DFT results

Formula; Symmetry; System; Method; Remark; Result
Ti2Mo2C3; R-3m, #166; -; AM05; -; density of states within about 0.4 eV of the Fermi energy 0.342 states/eV per atom
Ag4Cu3; R3m; neutral Ag interstitial, 28-atom cell; r2SCAN+D3(BJ); -; density of states within about 0.4 eV of the Fermi energy 0.269 states/eV per atom
Mg2YAg; Cmcm; Hf substituting for Y, 1 in 8; HSE06; -; density of states within about 0.4 eV of the Fermi energy 0.514 states/eV per atom
ZrTiPd; P4/mmm; neutral Zr vacancy, 54-atom cell; HSE06; -; density of states within about 0.4 eV of the Fermi energy 0.596 states/eV per atom
TaVAl; Imma, #74; -; PBEsol; -; density of states within about 0.4 eV of the Fermi energy 0.832 states/eV per atom
BaSbAs2; C2/m; -; PBEsol+D3(BJ); -; density of states within about 0.4 eV of the Fermi energy 0.163 states/eV per atom
Y6Cu4AgAu; I4/mmm, #139; -; vdW-DF2; -; density of states within about 0.4 eV of the Fermi energy 0.821 states/eV per atom
Ta2WVS8; Pmm2, #25; neutral fluorine interstitial defect (F_i), supercell of 24 atoms; PBEsol; -; "density of states within about 0.4 eV of the Fermi energy 0.483 states/eV per atom; net μ_spin per cell 0.000 μB; maximum local spin moment 0.000 μB"
KNaLi2Ti2Cr2Se8; C2/m, #12; -; PBEsol; -; "density of states within about 0.4 eV of the Fermi energy 0.429 states/eV per atom; DOS spin polarization near EF 64.42 %; maximum local spin moment 2.879 μB; alloy formation enthalpy from the P2/m parent compounds NaLiTiCrSe4 and KLiTiCrSe4 4.836 meV per atom"
Hf6VC7; C2/m, #12; neutral carbon vacancy defect (Va_C) (site 2 of 4), supercell of 42 atoms; HSE06; -; density of states within about 0.4 eV of the Fermi energy 0.166 states/eV per atom
V3N2; R-3c, #167; neutral nitrogen self-interstitial (N_i), supercell of 40 atoms; BEEF-vdW; -; density of states within about 0.4 eV of the Fermi energy 0.731 states/eV per atom
CoTeS2; R-3m, #166; phosphorus dopant on a sulfur site (P_S), P doping level: 25%; r2SCAN+rVV10; -; density of states within about 0.4 eV of the Fermi energy 0.513 states/eV per atom
La4CoSnBi; P2_1/m, #11; -; PBEsol; doubtful: it relaxed to a cell whose proportions differ from the given one's by over 8%; density of states within about 0.4 eV of the Fermi energy 0.692 states/eV per atom
Hf3Ru4Al; R-3m, #166; tungsten dopant on a hafnium site (W_Hf) (14-fold site), 1 out of 12; PBEsol; -; density of states within about 0.4 eV of the Fermi energy 0.300 states/eV per atom
Ba2RuIrGa6; Fm-3m; Hg substituting for Ga, 1 in 24; r2SCAN; -; density of states within about 0.4 eV of the Fermi energy 0.387 states/eV per atom
CdSnSeTe; R3m, #160; neutral antisite tellurium on the selenium sublattice (Te_Se), supercell of 28 atoms; r2SCAN+D3(BJ); -; density of states within about 0.4 eV of the Fermi energy 0.127 states/eV per atom
NbPt12Zn3; P4/mmm; Ag substituting for Pt (site 1 of 5), 1 in 24; N12; -; density of states within about 0.4 eV of the Fermi energy 0.664 states/eV per atom
Ti6Bi2N; P-3m1, #164; neutral oxygen interstitial defect (O_i), supercell of 27 atoms; MS-B86bl; -; density of states within about 0.4 eV of the Fermi energy 0.972 states/eV per atom
VRu2Zn; P4/mmm, #123; neutral antisite vanadium on the ruthenium sublattice, supercell of 32 atoms; PBEsol; -; "density of states within about 0.4 eV of the Fermi energy 0.706 states/eV per atom; DOS spin polarization near EF 5.16 %; net μ_spin per cell 1.378 μB; maximum local spin moment 1.068 μB"
VCrMoMn3; I4/mmm, #139; -; TM; doubtful: the cells may be in different spin or electronic states, so their differences needn't come from the stated change; density of states within about 0.4 eV of the Fermi energy 0.872 states/eV per atom
SrPd3CuB; P6/mmm, #191; neutral copper vacancy defect (Vac_Cu), supercell of 36 atoms; HSE12s; -; density of states within about 0.4 eV of the Fermi energy 0.252 states/eV per atom
CaRhAl11; P-1, #2; neutral carbon interstitial defect (C_i), supercell of 26 atoms; optB88-vdW; -; density of states within about 0.4 eV of the Fermi energy 0.353 states/eV per atom
V6GeSb; Pm-3, #200; neutral germanium vacancy defect (Va_Ge), supercell of 32 atoms; PBEsol; -; density of states within about 0.4 eV of the Fermi energy 1.228 states/eV per atom
AgPd11Cu4B2; Pm, #6; distant dopant pair; PBEsol; doubtful: the cells may differ in a second way, such as a distortion that only some of them made, so their differences needn't come from the stated change; "density of states within about 0.4 eV of the Fermi energy 0.495 states/eV per atom; energy change ΔE on forming the pair from isolated defects -0.024 eV"